At the optB88-vdW//rev-vdW-DF2 level, the CH3CH2I* → C2H5* + I* step on an Ru(0001) slab with 1.9 chd per nm² already adsorbed (1.59 nm² cell, chd: 1,3-cyclohexadiene) (remark: the same calculation in rev-vdW-DF2 missed its lab check on clean surfaces' barriers; the clean surface's cell may differ in width; further bonds break past the saddle) shows a transition-state destabilization relative to the clean surface, both energies referenced to the gas (positive = less stable) of 0.11 eV.